Relaxed structures from a DFT study of these cases, among others:
- the reaction HF(g) → HF(surface, split or whole) on initially bare rutile TiO2(110), after adsorbing 0.9 HF per nm²
- the reaction HF(g) → HF(surface, split or whole) on initially bare rutile TiO2(110), after adsorbing 1.7 HF per nm²
- the removal of one surface atom as H2O(g) on initially bare rutile TiO2(110), after adsorbing 1.7 HF per nm²
- the reaction HF(g) → HF(surface, split or whole) on initially bare rutile TiO2(110), after adsorbing 2.6 HF per nm²
- the removal of one surface atom as H2O(g) on initially bare rutile TiO2(110), after adsorbing 2.6 HF per nm²
- the reaction HF(g) → HF(surface, split or whole) on initially bare rutile TiO2(110), after adsorbing 3.5 HF per nm²
- the removal of one surface atom as TiF4(g) on initially bare rutile TiO2(110), after adsorbing 3.5 HF per nm²
- the removal of one surface atom as H2O(g) on initially bare rutile TiO2(110), after adsorbing 3.5 HF per nm²

They can include metastable forms and reference structures, such as a clean host or a free molecule. Learned potentials proposed many of the starting structures, and made any amorphous part.

The surface at one coverage (FH13O78Ti36), relaxed in r2SCAN+rVV10 with the first 54 atoms held:
128
Lattice="10.9719 0 0 3.3121 10.4601 0 0 0 30" pbc="T T F"
H 0.693 0.504 2
H 3.074 2.247 2
H 5.455 3.991 2
H 7.835 5.734 2
H 10.216 7.477 2
H 12.597 9.221 2
H 6.201 1.511 2.433
O 2.484 1.582 2.391
O 4.865 3.325 2.391
H 8.581 3.255 2.433
H 10.962 4.998 2.433
O 7.245 5.068 2.391
H 2.371 6.741 2.433
O 9.626 6.812 2.391
H 4.751 8.485 2.433
O 12.007 8.555 2.391
H 7.132 10.228 2.433
O 3.415 10.299 2.391
O 6.676 0.872 3.001
O 9.057 2.615 3.001
O 11.438 4.358 3.001
O 2.846 6.102 3.001
O 5.227 7.845 3.001
O 7.608 9.588 3.001
Ti 0 0 4.27
Ti 5.486 0 4.27
O 9.032 0.152 4.27
O 4.321 1.591 4.27
Ti 2.381 1.743 4.27
Ti 7.867 1.743 4.27
O 11.413 1.895 4.27
O 6.701 3.335 4.27
Ti 4.761 3.487 4.27
Ti 10.247 3.487 4.27
O 2.821 3.639 4.27
O 9.082 5.078 4.27
Ti 1.656 5.23 4.27
Ti 7.142 5.23 4.27
O 5.202 5.382 4.27
O 11.463 6.821 4.27
Ti 4.037 6.973 4.27
Ti 9.523 6.973 4.27
O 7.583 7.125 4.27
O 2.871 8.565 4.27
Ti 6.417 8.717 4.27
Ti 11.903 8.717 4.27
O 9.963 8.869 4.27
O 5.252 10.308 4.27
O 6.676 0.872 5.538
O 9.057 2.615 5.538
O 11.438 4.358 5.538
O 2.846 6.102 5.538
O 5.227 7.845 5.538
O 7.608 9.588 5.538
O 2.385 1.72 6.3
O 4.785 3.472 6.294
O 7.166 5.213 6.305
O 9.545 6.958 6.294
O 11.94 8.716 6.3
O 3.331 10.451 6.318
Ti 3.547 2.591 7.415
Ti 10.758 7.875 7.415
O 2.43 4.187 7.532
Ti 5.958 4.35 7.466
O 4.811 5.917 7.53
Ti 8.356 6.104 7.466
O 7.201 7.668 7.53
O 9.569 9.414 7.532
O 8.631 0.702 7.561
Ti 1.148 0.827 7.57
O 4.737 1.021 7.553
O 11.02 2.452 7.561
O 7.118 2.771 7.564
O 9.504 4.518 7.563
Ti 2.849 6.099 7.604
O 11.892 6.26 7.553
O 3.293 7.988 7.569
Ti 7.617 9.592 7.604
Ti 13.167 9.624 7.571
O 5.685 9.739 7.57
Ti 6.692 0.866 7.676
Ti 9.067 2.61 7.679
Ti 11.447 4.35 7.676
Ti 5.247 7.828 7.691
O 2.407 1.761 8.826
O 4.776 3.48 8.835
O 7.153 5.228 8.841
O 9.538 6.967 8.835
O 11.892 8.707 8.826
O 3.327 10.453 8.854
O 6.68 0.853 9.535
O 9.066 2.614 9.534
O 11.464 4.357 9.535
O 2.881 6.069 9.517
O 5.277 7.788 9.523
O 7.639 9.553 9.517
Ti 2.393 1.729 10.615
Ti 4.779 3.465 10.621
Ti 7.151 5.231 10.634
Ti 9.551 6.959 10.621
Ti 11.926 8.71 10.615
O 9.054 0.087 10.933
O 4.32 1.62 10.943
O 11.48 1.863 10.933
O 11.447 6.839 10.943
Ti 3.963 6.884 10.883
O 2.845 8.539 10.859
Ti 6.537 8.768 10.884
O 5.296 10.334 10.859
Ti 5.547 0.01 11.004
Ti 7.894 1.743 11.003
O 6.692 3.369 10.96
Ti 10.251 3.47 11.003
O 2.874 3.593 10.961
O 9.064 5.106 10.96
Ti 12.611 5.184 11.005
O 5.247 5.345 10.962
O 7.617 7.08 10.962
O 10.004 8.813 10.962
Ti 3.338 10.438 11.041
O 6.702 0.868 12.083
O 9.086 2.587 12.077
O 11.445 4.341 12.083
O 2.863 6.102 12.051
O 5.208 7.883 12.109
O 7.614 9.582 12.051
H 4.837 8.39 12.842
F 3.45 10.284 12.813

The surface at one coverage (FH13O78Ti36), relaxed in r2SCAN+rVV10 with the first 54 atoms held:
128
Lattice="10.9719 0 0 3.3121 10.4601 0 0 0 30" pbc="T T F"
H 0.693 0.504 2
H 3.074 2.247 2
H 5.455 3.991 2
H 7.835 5.734 2
H 10.216 7.477 2
H 12.597 9.221 2
H 6.201 1.511 2.433
O 2.484 1.582 2.391
O 4.865 3.325 2.391
H 8.581 3.255 2.433
H 10.962 4.998 2.433
O 7.245 5.068 2.391
H 2.371 6.741 2.433
O 9.626 6.812 2.391
H 4.751 8.485 2.433
O 12.007 8.555 2.391
H 7.132 10.228 2.433
O 3.415 10.299 2.391
O 6.676 0.872 3.001
O 9.057 2.615 3.001
O 11.438 4.358 3.001
O 2.846 6.102 3.001
O 5.227 7.845 3.001
O 7.608 9.588 3.001
Ti 0 0 4.27
Ti 5.486 0 4.27
O 9.032 0.152 4.27
O 4.321 1.591 4.27
Ti 2.381 1.743 4.27
Ti 7.867 1.743 4.27
O 11.413 1.895 4.27
O 6.701 3.335 4.27
Ti 4.761 3.487 4.27
Ti 10.247 3.487 4.27
O 2.821 3.639 4.27
O 9.082 5.078 4.27
Ti 1.656 5.23 4.27
Ti 7.142 5.23 4.27
O 5.202 5.382 4.27
O 11.463 6.821 4.27
Ti 4.037 6.973 4.27
Ti 9.523 6.973 4.27
O 7.583 7.125 4.27
O 2.871 8.565 4.27
Ti 6.417 8.717 4.27
Ti 11.903 8.717 4.27
O 9.963 8.869 4.27
O 5.252 10.308 4.27
O 6.676 0.872 5.538
O 9.057 2.615 5.538
O 11.438 4.358 5.538
O 2.846 6.102 5.538
O 5.227 7.845 5.538
O 7.608 9.588 5.538
O 2.416 1.745 6.299
O 4.782 3.475 6.317
O 7.146 5.208 6.3
O 9.541 6.966 6.294
O 11.919 8.711 6.305
O 3.329 10.452 6.294
Ti 1.255 0.875 7.415
Ti 8.326 6.053 7.415
O 11.026 2.447 7.54
O 9.506 4.514 7.545
O 11.874 6.26 7.543
O 7.184 7.668 7.539
Ti 10.731 7.82 7.466
O 3.292 8.011 7.543
Ti 13.129 9.576 7.466
O 5.673 9.742 7.545
O 8.645 0.697 7.551
O 4.743 1.017 7.573
Ti 3.654 2.639 7.571
O 7.133 2.766 7.573
O 2.418 4.189 7.557
Ti 5.921 4.298 7.571
Ti 11.459 4.332 7.604
O 4.809 5.941 7.557
Ti 5.256 7.824 7.604
O 9.571 9.41 7.551
Ti 6.699 0.851 7.679
Ti 9.073 2.597 7.676
Ti 2.86 6.093 7.692
Ti 7.629 9.575 7.676
O 2.382 1.716 8.826
O 7.181 5.231 8.826
O 9.535 6.969 8.835
O 11.92 8.707 8.841
O 3.326 10.456 8.835
O 4.776 3.481 8.854
O 6.705 0.844 9.534
O 9.091 2.603 9.535
O 11.445 4.363 9.516
O 2.834 6.129 9.524
O 5.231 7.848 9.516
O 7.619 9.56 9.535
Ti 0.016 0.001 10.621
Ti 2.402 1.737 10.615
Ti 7.154 5.216 10.615
Ti 9.529 6.967 10.621
Ti 11.93 8.693 10.634
O 4.288 1.6 10.925
O 6.715 3.377 10.925
O 2.813 3.59 10.869
Ti 12.544 5.153 10.883
O 5.263 5.383 10.869
Ti 4.147 7.039 10.883
O 9.076 0.095 10.967
Ti 7.875 1.72 11.003
O 11.449 1.843 10.951
Ti 4.773 3.484 11.046
Ti 10.22 3.453 11.004
O 9.077 5.11 10.954
O 11.463 6.843 10.954
O 7.634 7.084 10.951
O 2.862 8.579 10.954
Ti 6.469 8.741 11.004
O 10.017 8.818 10.967
O 5.235 10.331 10.954
Ti 8.829 10.454 11.003
O 6.679 0.88 12.077
O 9.063 2.599 12.083
O 11.463 4.345 12.05
O 2.897 6.045 12.108
O 5.243 7.825 12.05
O 7.633 9.586 12.083
F 4.67 3.624 12.818
H 3.259 5.55 12.854

The surface at one coverage (F2H14O78Ti36), relaxed in r2SCAN+rVV10 with the first 54 atoms held:
130
Lattice="10.9719 0 0 3.3121 10.4601 0 0 0 30" pbc="T T F"
H 0.693 0.504 2
H 3.074 2.247 2
H 5.455 3.991 2
H 7.835 5.734 2
H 10.216 7.477 2
H 12.597 9.221 2
H 6.201 1.511 2.433
O 2.484 1.582 2.391
O 4.865 3.325 2.391
H 8.581 3.255 2.433
H 10.962 4.998 2.433
O 7.245 5.068 2.391
H 2.371 6.741 2.433
O 9.626 6.812 2.391
H 4.751 8.485 2.433
O 12.007 8.555 2.391
H 7.132 10.228 2.433
O 3.415 10.299 2.391
O 6.676 0.872 3.001
O 9.057 2.615 3.001
O 11.438 4.358 3.001
O 2.846 6.102 3.001
O 5.227 7.845 3.001
O 7.608 9.588 3.001
Ti 0 0 4.27
Ti 5.486 0 4.27
O 9.032 0.152 4.27
O 4.321 1.591 4.27
Ti 2.381 1.743 4.27
Ti 7.867 1.743 4.27
O 11.413 1.895 4.27
O 6.701 3.335 4.27
Ti 4.761 3.487 4.27
Ti 10.247 3.487 4.27
O 2.821 3.639 4.27
O 9.082 5.078 4.27
Ti 1.656 5.23 4.27
Ti 7.142 5.23 4.27
O 5.202 5.382 4.27
O 11.463 6.821 4.27
Ti 4.037 6.973 4.27
Ti 9.523 6.973 4.27
O 7.583 7.125 4.27
O 2.871 8.565 4.27
Ti 6.417 8.717 4.27
Ti 11.903 8.717 4.27
O 9.963 8.869 4.27
O 5.252 10.308 4.27
O 6.676 0.872 5.538
O 9.057 2.615 5.538
O 11.438 4.358 5.538
O 2.846 6.102 5.538
O 5.227 7.845 5.538
O 7.608 9.588 5.538
O 2.403 1.733 6.294
O 4.784 3.475 6.299
O 7.174 5.217 6.293
O 9.568 6.972 6.31
O 11.915 8.689 6.32
O 3.317 10.436 6.295
Ti 1.179 0.831 7.42
Ti 6.003 4.356 7.445
O 8.628 0.705 7.54
O 4.746 1.034 7.543
O 11.017 2.434 7.53
Ti 3.6 2.586 7.464
O 2.437 4.18 7.534
O 4.823 5.931 7.526
Ti 8.422 6.122 7.455
O 7.184 7.67 7.528
Ti 13.058 9.513 7.529
O 5.665 9.736 7.54
Ti 6.705 0.85 7.58
O 7.119 2.765 7.554
O 9.508 4.506 7.564
O 11.895 6.245 7.594
Ti 5.25 7.83 7.582
Ti 10.771 7.843 7.632
O 3.308 7.995 7.568
O 9.57 9.425 7.552
Ti 9.082 2.597 7.672
Ti 11.463 4.336 7.663
Ti 2.875 6.069 7.67
Ti 7.628 9.566 7.683
O 0.027 0.017 8.825
O 2.401 1.732 8.832
O 4.772 3.484 8.84
O 7.14 5.219 8.824
O 9.507 6.959 8.849
O 11.927 8.736 8.858
O 6.674 0.855 9.521
O 9.078 2.584 9.531
O 11.482 4.283 9.521
O 2.921 6.051 9.524
O 5.274 7.829 9.523
O 7.609 9.583 9.509
Ti 0.01 0.009 10.61
Ti 2.418 1.71 10.62
Ti 4.778 3.474 10.629
Ti 7.177 5.202 10.607
O 11.486 6.822 10.738
Ti 9.529 6.991 10.749
Ti 5.617 0.052 10.854
O 9.111 0.128 10.916
O 6.691 3.346 10.945
O 9.044 5.058 10.879
O 7.604 7.075 10.926
O 2.919 8.598 10.888
Ti 6.329 8.629 10.87
O 9.957 8.813 10.887
O 5.266 10.323 10.944
O 4.322 1.595 10.952
Ti 7.928 1.749 11.003
O 11.481 1.851 10.979
Ti 10.276 3.472 10.982
O 2.868 3.575 10.979
Ti 1.667 5.208 10.958
O 5.239 5.313 10.98
Ti 4.039 6.907 11.001
Ti 11.985 8.661 10.973
O 6.705 0.826 12.039
O 5.252 7.83 12.047
F 7.633 9.562 12.046
O 9.09 2.61 12.077
O 11.393 4.442 12.071
O 2.819 6.11 12.06
F 11.853 8.574 12.774
H 10.309 5.883 12.945
O 9.833 6.733 12.867
H 10.466 7.412 13.171

The surface at one coverage (F3H15O78Ti36), relaxed in r2SCAN+rVV10 with the first 54 atoms held:
132
Lattice="10.9719 0 0 3.3121 10.4601 0 0 0 30" pbc="T T F"
H 0.693 0.504 2
H 3.074 2.247 2
H 5.455 3.991 2
H 7.835 5.734 2
H 10.216 7.477 2
H 12.597 9.221 2
H 6.201 1.511 2.433
O 2.484 1.582 2.391
O 4.865 3.325 2.391
H 8.581 3.255 2.433
H 10.962 4.998 2.433
O 7.245 5.068 2.391
H 2.371 6.741 2.433
O 9.626 6.812 2.391
H 4.751 8.485 2.433
O 12.007 8.555 2.391
H 7.132 10.228 2.433
O 3.415 10.299 2.391
O 6.676 0.872 3.001
O 9.057 2.615 3.001
O 11.438 4.358 3.001
O 2.846 6.102 3.001
O 5.227 7.845 3.001
O 7.608 9.588 3.001
Ti 0 0 4.27
Ti 5.486 0 4.27
O 9.032 0.152 4.27
O 4.321 1.591 4.27
Ti 2.381 1.743 4.27
Ti 7.867 1.743 4.27
O 11.413 1.895 4.27
O 6.701 3.335 4.27
Ti 4.761 3.487 4.27
Ti 10.247 3.487 4.27
O 2.821 3.639 4.27
O 9.082 5.078 4.27
Ti 1.656 5.23 4.27
Ti 7.142 5.23 4.27
O 5.202 5.382 4.27
O 11.463 6.821 4.27
Ti 4.037 6.973 4.27
Ti 9.523 6.973 4.27
O 7.583 7.125 4.27
O 2.871 8.565 4.27
Ti 6.417 8.717 4.27
Ti 11.903 8.717 4.27
O 9.963 8.869 4.27
O 5.252 10.308 4.27
O 6.676 0.872 5.538
O 9.057 2.615 5.538
O 11.438 4.358 5.538
O 2.846 6.102 5.538
O 5.227 7.845 5.538
O 7.608 9.588 5.538
O 2.397 1.713 6.314
O 4.77 3.458 6.283
O 7.179 5.226 6.285
O 9.546 6.961 6.304
O 11.922 8.691 6.29
O 3.359 10.455 6.296
Ti 5.972 4.354 7.368
Ti 13.144 9.581 7.398
O 8.638 0.708 7.514
O 11.015 2.445 7.524
Ti 3.542 2.543 7.523
O 7.13 2.763 7.536
O 2.421 4.19 7.521
Ti 11.478 4.336 7.545
O 9.513 4.503 7.543
O 4.802 5.924 7.512
O 7.188 7.673 7.537
Ti 10.697 7.809 7.539
O 9.581 9.428 7.532
Ti 1.238 0.864 7.63
Ti 6.696 0.857 7.604
O 4.76 1.02 7.566
Ti 9.068 2.594 7.579
Ti 2.87 6.094 7.621
Ti 8.421 6.117 7.572
O 11.891 6.238 7.56
Ti 5.258 7.822 7.646
O 3.297 7.986 7.555
O 5.684 9.728 7.587
Ti 7.63 9.561 7.656
O 2.401 1.762 8.849
O 4.789 3.503 8.813
O 7.135 5.215 8.81
O 9.54 6.965 8.844
O 11.917 8.73 8.804
O 14.271 10.446 8.837
O 6.727 0.861 9.527
O 9.083 2.6 9.502
O 11.462 4.294 9.51
O 2.884 6.058 9.52
O 5.259 7.767 9.522
O 7.674 9.549 9.523
Ti 4.779 3.487 10.587
Ti 7.185 5.2 10.593
Ti 11.931 8.685 10.579
Ti 10.303 3.459 10.653
O 5.281 10.31 10.741
Ti 3.312 10.456 10.718
O 9.071 5.018 10.843
O 11.51 6.827 10.84
O 9.058 0.109 10.915
O 4.362 1.622 10.886
Ti 7.772 1.648 10.906
O 11.412 1.859 10.876
O 6.71 3.341 10.927
O 2.881 3.619 10.912
Ti 1.799 5.283 10.92
O 7.609 7.046 10.944
O 2.849 8.553 10.867
Ti 6.442 8.708 10.942
O 10.023 8.818 10.946
Ti 2.446 1.697 10.968
O 5.262 5.332 10.972
Ti 9.555 6.943 11.023
Ti 4.114 6.976 10.97
Ti 8.794 10.395 10.984
F 9.084 2.593 12.034
O 6.695 0.85 12.059
O 11.411 4.358 12.079
O 2.869 6.102 12.06
O 5.198 7.927 12.07
O 7.599 9.578 12.055
F 2.325 1.607 12.771
H 10.981 4.869 12.777
F 9.679 6.747 12.794
O 3.606 10.247 12.859
H 4.076 9.399 12.965
H 0.93 0.469 13.15

The surface at one coverage (F4H16O78Ti36), relaxed in r2SCAN+rVV10 with the first 54 atoms held:
134
Lattice="10.9719 0 0 3.3121 10.4601 0 0 0 30" pbc="T T F"
H 0.693 0.504 2
H 3.074 2.247 2
H 5.455 3.991 2
H 7.835 5.734 2
H 10.216 7.477 2
H 12.597 9.221 2
H 6.201 1.511 2.433
O 2.484 1.582 2.391
O 4.865 3.325 2.391
H 8.581 3.255 2.433
H 10.962 4.998 2.433
O 7.245 5.068 2.391
H 2.371 6.741 2.433
O 9.626 6.812 2.391
H 4.751 8.485 2.433
O 12.007 8.555 2.391
H 7.132 10.228 2.433
O 3.415 10.299 2.391
O 6.676 0.872 3.001
O 9.057 2.615 3.001
O 11.438 4.358 3.001
O 2.846 6.102 3.001
O 5.227 7.845 3.001
O 7.608 9.588 3.001
Ti 0 0 4.27
Ti 5.486 0 4.27
O 9.032 0.152 4.27
O 4.321 1.591 4.27
Ti 2.381 1.743 4.27
Ti 7.867 1.743 4.27
O 11.413 1.895 4.27
O 6.701 3.335 4.27
Ti 4.761 3.487 4.27
Ti 10.247 3.487 4.27
O 2.821 3.639 4.27
O 9.082 5.078 4.27
Ti 1.656 5.23 4.27
Ti 7.142 5.23 4.27
O 5.202 5.382 4.27
O 11.463 6.821 4.27
Ti 4.037 6.973 4.27
Ti 9.523 6.973 4.27
O 7.583 7.125 4.27
O 2.871 8.565 4.27
Ti 6.417 8.717 4.27
Ti 11.903 8.717 4.27
O 9.963 8.869 4.27
O 5.252 10.308 4.27
O 6.676 0.872 5.538
O 9.057 2.615 5.538
O 11.438 4.358 5.538
O 2.846 6.102 5.538
O 5.227 7.845 5.538
O 7.608 9.588 5.538
O 0.02 0.001 6.283
O 2.413 1.754 6.309
O 4.753 3.466 6.296
O 7.162 5.231 6.283
O 9.555 6.984 6.309
O 11.895 8.696 6.296
Ti 5.938 4.34 7.399
Ti 13.08 9.57 7.399
O 8.625 0.706 7.528
Ti 1.254 0.895 7.493
O 11.017 2.458 7.539
O 7.121 2.764 7.521
O 9.509 4.509 7.525
O 4.795 5.936 7.528
Ti 8.396 6.125 7.493
O 7.187 7.688 7.539
O 3.291 7.995 7.521
O 5.679 9.739 7.524
Ti 6.686 0.881 7.568
O 4.75 1.022 7.553
Ti 3.552 2.593 7.64
O 2.417 4.203 7.564
Ti 11.448 4.353 7.577
Ti 2.856 6.111 7.568
O 11.892 6.252 7.554
Ti 10.694 7.823 7.64
O 9.559 9.433 7.564
Ti 7.618 9.583 7.577
Ti 9.071 2.609 7.65
Ti 5.241 7.839 7.65
O 2.387 1.713 8.848
O 4.801 3.496 8.841
O 7.154 5.212 8.796
O 9.529 6.942 8.848
O 11.943 8.726 8.841
O 3.324 10.442 8.796
O 6.7 0.912 9.516
O 9.057 2.62 9.508
O 11.404 4.366 9.517
O 2.87 6.142 9.516
O 5.227 7.85 9.508
O 7.575 9.596 9.517
Ti 7.146 5.224 10.567
Ti 3.317 10.454 10.567
Ti 4.775 3.469 10.718
O 2.822 3.628 10.748
Ti 11.916 8.699 10.719
O 9.964 8.858 10.747
Ti 7.802 1.681 10.826
Ti 10.319 3.571 10.844
Ti 3.972 6.911 10.826
Ti 6.489 8.802 10.844
O 9.088 0.165 10.877
O 4.347 1.633 10.887
O 11.394 1.861 10.881
O 6.713 3.362 10.922
O 9.048 5.079 10.912
O 5.258 5.395 10.877
O 11.489 6.863 10.886
O 7.564 7.091 10.881
O 2.883 8.592 10.922
O 5.218 10.308 10.913
Ti 2.344 1.769 10.96
Ti 1.662 5.228 10.96
Ti 9.486 6.997 10.96
Ti 8.804 10.458 10.96
O 6.75 0.811 12.039
O 11.447 4.341 12.025
O 2.92 6.04 12.039
O 7.617 9.571 12.025
F 9.066 2.615 12.052
F 5.236 7.844 12.052
F 2.454 1.868 12.765
F 9.596 7.098 12.765
O 4.502 3.693 12.863
O 11.643 8.923 12.864
H 4.056 4.553 12.974
H 11.198 9.782 12.975
H 3.853 3.026 13.157
H 10.994 8.256 13.157

The surface at one coverage (F6H18O78Ti36), relaxed in r2SCAN+rVV10 with the first 54 atoms held:
138
Lattice="10.9719 0 0 3.3121 10.4601 0 0 0 30" pbc="T T F"
H 0.693 0.504 2
H 3.074 2.247 2
H 5.455 3.991 2
H 7.835 5.734 2
H 10.216 7.477 2
H 12.597 9.221 2
H 6.201 1.511 2.433
O 2.484 1.582 2.391
O 4.865 3.325 2.391
H 8.581 3.255 2.433
H 10.962 4.998 2.433
O 7.245 5.068 2.391
H 2.371 6.741 2.433
O 9.626 6.812 2.391
H 4.751 8.485 2.433
O 12.007 8.555 2.391
H 7.132 10.228 2.433
O 3.415 10.299 2.391
O 6.676 0.872 3.001
O 9.057 2.615 3.001
O 11.438 4.358 3.001
O 2.846 6.102 3.001
O 5.227 7.845 3.001
O 7.608 9.588 3.001
Ti 0 0 4.27
Ti 5.486 0 4.27
O 9.032 0.152 4.27
O 4.321 1.591 4.27
Ti 2.381 1.743 4.27
Ti 7.867 1.743 4.27
O 11.413 1.895 4.27
O 6.701 3.335 4.27
Ti 4.761 3.487 4.27
Ti 10.247 3.487 4.27
O 2.821 3.639 4.27
O 9.082 5.078 4.27
Ti 1.656 5.23 4.27
Ti 7.142 5.23 4.27
O 5.202 5.382 4.27
O 11.463 6.821 4.27
Ti 4.037 6.973 4.27
Ti 9.523 6.973 4.27
O 7.583 7.125 4.27
O 2.871 8.565 4.27
Ti 6.417 8.717 4.27
Ti 11.903 8.717 4.27
O 9.963 8.869 4.27
O 5.252 10.308 4.27
O 6.676 0.872 5.538
O 9.057 2.615 5.538
O 11.438 4.358 5.538
O 2.846 6.102 5.538
O 5.227 7.845 5.538
O 7.608 9.588 5.538
O 2.399 1.735 6.295
O 4.793 3.476 6.302
O 7.156 5.218 6.306
O 9.541 6.952 6.287
O 11.929 8.712 6.292
O 3.335 10.444 6.3
Ti 10.736 7.835 7.435
O 8.639 0.715 7.531
Ti 1.207 0.86 7.518
O 4.748 1.006 7.548
O 11.005 2.452 7.534
Ti 3.626 2.629 7.491
Ti 9.071 2.609 7.503
O 2.424 4.202 7.528
O 9.509 4.494 7.55
O 4.793 5.939 7.539
Ti 2.861 6.089 7.497
Ti 8.302 6.059 7.522
O 11.903 6.25 7.543
O 7.19 7.691 7.531
O 9.556 9.42 7.521
Ti 7.624 9.582 7.494
O 5.693 9.736 7.545
O 7.142 2.757 7.559
Ti 5.967 4.343 7.64
Ti 5.245 7.831 7.647
O 3.293 7.979 7.551
Ti 13.154 9.606 7.579
Ti 6.7 0.854 7.652
Ti 11.454 4.346 7.656
O 0.011 0.003 8.84
O 2.392 1.736 8.829
O 4.762 3.485 8.845
O 7.17 5.219 8.849
O 9.548 6.977 8.823
O 11.908 8.71 8.83
O 6.709 0.837 9.515
O 9.081 2.592 9.526
O 11.46 4.347 9.517
O 2.87 6.064 9.518
O 5.251 7.833 9.509
O 7.633 9.569 9.511
Ti 2.358 1.774 10.674
Ti 9.588 6.909 10.658
Ti 11.87 8.756 10.684
O 4.356 1.57 10.769
Ti 7.964 1.769 10.842
O 6.712 3.314 10.84
Ti 10.194 3.426 10.843
O 2.809 3.611 10.847
O 9.136 5.081 10.834
Ti 1.747 5.249 10.83
O 11.47 6.805 10.849
Ti 3.971 6.931 10.814
O 7.583 7.113 10.781
O 2.916 8.549 10.757
Ti 6.526 8.716 10.806
Ti 8.734 10.428 10.812
O 9.022 0.117 10.865
O 11.446 1.886 10.851
Ti 4.82 3.44 10.89
Ti 7.12 5.249 10.906
O 5.23 5.373 10.855
O 9.999 8.858 10.869
O 5.275 10.297 10.851
Ti 3.389 10.399 10.89
O 9.075 2.603 12.003
O 2.836 6.134 12.003
O 7.633 9.564 12.005
F 6.675 0.865 12.062
F 11.457 4.349 12.066
F 5.245 7.838 12.051
F 4.681 3.365 12.71
F 7.277 5.305 12.721
F 3.271 10.329 12.719
O 2.564 1.714 12.841
O 9.367 7.018 12.844
O 12.146 8.608 12.846
H 12.476 7.72 13.049
H 3.331 2.272 13.087
H 8.644 6.406 13.089
H 9.062 7.906 13.078
H 12.869 9.226 13.083
H 2.74 0.823 13.169

The surface at one coverage (F9H21O78Ti36), relaxed in r2SCAN+rVV10 with the first 54 atoms held:
144
Lattice="10.9719 0 0 3.3121 10.4601 0 0 0 30" pbc="T T F"
H 0.693 0.504 2
H 3.074 2.247 2
H 5.455 3.991 2
H 7.835 5.734 2
H 10.216 7.477 2
H 12.597 9.221 2
H 6.201 1.511 2.433
O 2.484 1.582 2.391
O 4.865 3.325 2.391
H 8.581 3.255 2.433
H 10.962 4.998 2.433
O 7.245 5.068 2.391
H 2.371 6.741 2.433
O 9.626 6.812 2.391
H 4.751 8.485 2.433
O 12.007 8.555 2.391
H 7.132 10.228 2.433
O 3.415 10.299 2.391
O 6.676 0.872 3.001
O 9.057 2.615 3.001
O 11.438 4.358 3.001
O 2.846 6.102 3.001
O 5.227 7.845 3.001
O 7.608 9.588 3.001
Ti 0 0 4.27
Ti 5.486 0 4.27
O 9.032 0.152 4.27
O 4.321 1.591 4.27
Ti 2.381 1.743 4.27
Ti 7.867 1.743 4.27
O 11.413 1.895 4.27
O 6.701 3.335 4.27
Ti 4.761 3.487 4.27
Ti 10.247 3.487 4.27
O 2.821 3.639 4.27
O 9.082 5.078 4.27
Ti 1.656 5.23 4.27
Ti 7.142 5.23 4.27
O 5.202 5.382 4.27
O 11.463 6.821 4.27
Ti 4.037 6.973 4.27
Ti 9.523 6.973 4.27
O 7.583 7.125 4.27
O 2.871 8.565 4.27
Ti 6.417 8.717 4.27
Ti 11.903 8.717 4.27
O 9.963 8.869 4.27
O 5.252 10.308 4.27
O 6.676 0.872 5.538
O 9.057 2.615 5.538
O 11.438 4.358 5.538
O 2.846 6.102 5.538
O 5.227 7.845 5.538
O 7.608 9.588 5.538
O 2.404 1.732 6.287
O 4.78 3.472 6.288
O 7.167 5.219 6.292
O 9.547 6.96 6.292
O 11.925 8.704 6.293
O 3.333 10.451 6.295
O 8.625 0.711 7.532
Ti 1.19 0.843 7.53
Ti 6.69 0.859 7.528
O 4.755 1.009 7.544
O 11.013 2.462 7.52
Ti 3.593 2.611 7.497
O 7.13 2.746 7.543
O 2.416 4.203 7.523
Ti 11.444 4.343 7.512
O 9.525 4.501 7.539
O 4.801 5.945 7.51
Ti 2.866 6.087 7.536
Ti 8.341 6.084 7.541
O 11.896 6.235 7.547
O 7.179 7.688 7.523
Ti 5.246 7.838 7.522
Ti 10.752 7.843 7.506
O 3.308 7.983 7.527
O 9.56 9.431 7.515
O 5.692 9.727 7.542
Ti 9.077 2.6 7.609
Ti 5.992 4.357 7.566
Ti 7.635 9.58 7.568
Ti 13.117 9.577 7.599
O 2.389 1.747 8.824
O 4.773 3.49 8.822
O 7.16 5.216 8.824
O 9.527 6.98 8.832
O 11.918 8.707 8.831
O 3.336 10.451 8.831
O 6.689 0.828 9.51
O 9.086 2.602 9.509
O 11.445 4.321 9.508
O 2.892 6.101 9.492
O 5.241 7.822 9.492
O 7.653 9.565 9.514
Ti 4.061 6.992 10.644
Ti 2.414 1.718 10.731
Ti 7.829 1.655 10.674
O 2.838 3.656 10.748
Ti 9.532 6.989 10.733
O 9.065 0.141 10.829
O 4.337 1.586 10.803
O 11.399 1.875 10.829
O 6.709 3.311 10.786
Ti 4.769 3.509 10.759
O 9.11 5.052 10.777
Ti 12.596 5.137 10.763
O 5.223 5.399 10.823
O 11.477 6.797 10.788
O 7.577 7.1 10.805
O 2.91 8.526 10.754
Ti 11.936 8.677 10.843
Ti 6.557 8.755 10.753
O 9.997 8.859 10.844
O 5.291 10.305 10.792
Ti 0.018 0.007 10.868
Ti 10.307 3.524 10.86
Ti 7.174 5.197 10.877
Ti 5.519 0.012 11.018
O 6.732 0.917 12.042
O 11.474 4.377 12.007
F 2.843 6.11 12.016
F 5.226 7.869 12.017
F 9.038 2.628 12.054
O 7.58 9.569 12.057
F 2.392 1.837 12.67
F 4.687 3.512 12.679
F 7.255 5.063 12.708
F 9.461 6.935 12.684
F 12.046 8.578 12.694
F 3.43 10.296 12.701
H 6.829 1.979 13.247
H 6.453 9.785 13.326
H 2.421 0.76 13.412
H 5.724 3.119 13.436
H 11.721 5.595 13.402
H 10.474 6.629 13.405
H 7.242 3.522 13.51
H 11.967 7.181 13.499
H 4.856 9.903 13.509
O 6.652 2.793 13.822
O 5.728 10.236 13.841
O 11.437 6.417 13.861
